Calculated properties

PBEsol+DMFT run on Ba2MnAs2O8 (P-1), v_O^{0} center (site 2 of 4), 26-atom supercell finished: largest lasting moment of a d shell in the paramagnet = 4.849 μB, largest instantaneous moment of a d shell = 4.864 μB